At the r2SCAN-D4//ωB97X-D3(BJ) level, gaseous FeBr(CO)2 (name: bromodicarbonyliron) (remark: not checked against measurements; a ground state's spin is unsure) shows a vertical ionisation energy (VIE) of 8.42 eV, an adiabatic ionization potential of 8.21 eV, an EA_v of 1.97 eV and an electron affinity (adiabatic) of 2.57 eV. According to r²SCAN, substitutional Ir on the W site in amorphous W$_2$N (mean over sites) (remark: not checked against measurements; a learned potential made the glass; some hops differ from the host atom's; sites were chosen for an easy hop of the host's atom) has a defect-pair binding energy with a neighbouring V_W (positive: attractive, negative: repulsive) of 0.01 eV. According to ωB97M-V//ωB97X-D3(BJ), the gas-phase dissociative electron attachment e⁻ + HfCpF → HfF + Cp⁻ (remark: not checked against measurements; spin-contaminated) has a 0 K thermochemical limit for the reaction of 2.48 eV. At the r2SCAN+rVV10//rev-vdW-DF2 level, the Sc(N(CH$_3$)$_2$) fragment adsorbed on the (111) surface of Al$_3$Sc terminated by both aluminum and scandium (remark: the same calculation in rev-vdW-DF2 missed its lab check) shows an energy of formation from Sc(s), CH$_4$(g), NH$_3$(g) and H$_2$(g) of 0.70 eV. According to DD-PBE0 on HSE06 geometries, a H$_{\mathrm{i}}$-Mg$_{\mathrm{Ga}}$ pair in β-gallia [C2/m] (charge +1, spin 1/2, on the Ga site with 6 O at a mean 2.00 Å, about C1 symmetry, nucleus: Mg with 6 O at 1.97 to 2.18 Å, part of the defect, 2.13 Å from the atom with the most spin) has a C$_Q$(²⁵Mg) of -10.1 MHz and a N↑ − N↓ in the atom's Voronoi cell of -0.004 electrons. According to HSE, F_O in amorphous In-Zn oxide (In:Zn = 2:1) (at an O site originally bonded to In at 2.07 Å, In at 2.15 Å, In at 2.23 Å, In at 2.52 Å, Fermi level at the conduction band minimum, against ½F2 and ½O2) (remark: a learned potential made the glass; not checked against measurements; one site in one model) has an energy of formation for charge state +1 of -1.53 eV. At the GGA-PBEsol level, the noncentrosymmetric orthorhombic Pca2₁ polymorph of ZrO$_2$ (clamped to the polar phase's (001) plane at -3% biaxial strain, in its own lowest orientation) (remark: not checked against measurements) shows an energy above the polar Pca2_1 film of -61.6 meV per formula unit. At the rev-vdW-DF2 level, SiHCl$_3$/Co(0001) (remark: this method missed its lab check; some starts fell apart, so it may be short-lived) shows an adsorption energy E$_{ads}$ (negative = bound) of -0.41 eV and an E$_{form}$ (ref. HCl(g), SiH$_4$(g), H$_2$(g)) of -2.83 eV.